First-principles data

* substrate-free Hf₀.₅Zr₀.₅O₂ film 6 cation layers thick, cut parallel to the (-111) plane of the monoclinic P21/c crystal, Hf and Zr in alternate planes, with 2 H2O taken up on each face, doped with 1 Si for Hf per 44 Å² cell, dopants in the second cation layer at the face with the higher vacuum level before doping: r2SCAN+rVV10 (remark: this method missed its lab check) Si segregation energy relative to the slab centre (negative if favourable) -0.386 eV per Si